Ca4GeP4 (space group P42/nmc) by r2SCAN shifted to the HSE06 gap => refractive index at 589 nm (across c) 3.41, refractive index at 589 nm (along c) 3.38
Sr2GeN2 (space group Cmce, no. 64) by DFT (r2SCAN) => mean Bader charge (Sr) 1.46 e, mean Bader charge (Ge) 0.61 e, mean Bader charge (N) -1.76 e